Within r²SCAN+rVV10, a perovskite (SrZrO3)_8 cell with 1 H inserted interstitially and Y occupying 1 of the Zr positions (lowest-energy config. found, stress = 0, SG P1, pseudocubic a ≤ b ≤ c) (remark: not checked against measurements; the cell is polar, so this may be a frozen ferroelectric's response; includes local shifts around the defects) is found to have a polarization P from ionic displacements and formal charges of 1.9 μC/cm².
an anatase-type TiO2–ZrO2 superlattice with (001) stacking ((5/1) cation-plane superlattice, fully relaxed to zero stress, SG C2, a ≤ b in the undistorted anatase setting) was studied in DFT-PBEsol (remark: not checked against measurements; functionals disagree on whether it's polar; the cell is polar, so this may be a frozen ferroelectric's response), where its polarization P from ionic displacements and formal charges equals 2.2 μC/cm².
Within DFT-PBEsol, perovskite BaTiO3 with 1 La for Ba and 1 K for Ba in 8 formula units (lowest arrangement found, stress-free, space group Cm, pseudocubic axes a ≤ b ≤ c) (remark: not checked against measurements; the cell is polar, so this may be a frozen ferroelectric's response; includes local shifts around the defects) is found to have a polarization P from ionic displacements and formal charges of 21.4 μC/cm².